Compound, Case, Theory, Remark, ¹¹⁵In isotropic hyperfine constant [MHz], Axial hyperfine parameter b for indium-115 (with A∥ = a + 2b) [MHz]
bixbyite indium oxide, "hydrogen-oxygen pair (H_i–O_i), charge 0, spin 1/2, about C1 symmetry, nucleus: In with 6 O at 2.13 to 2.21 Å, 2.13 Å from the atom with the most spin", DFT-HSE06, this charge is never the stable one; the isotropic part lacks core polarization, -132, 1.51